DFT results

an isolated Zr adatom at the B-type step (triangular microfacet) on Rh(111) was studied in transition-state theory on r2SCAN+rVV10 with PBEsol's prefactor (remark: this method missed its lab check on barriers; the slab's magnetism may be an artefact), where its hop frequency per pathway for crossing the descending step at 25 °C equals 0.00019 s⁻¹, its hop frequency per pathway for crossing the descending step at 100 °C equals 0.31 s⁻¹, its hop frequency per pathway for crossing the descending step at 250 °C equals 1500 s⁻¹ and its hop frequency per pathway for crossing the descending step at 400 °C equals 160000 s⁻¹.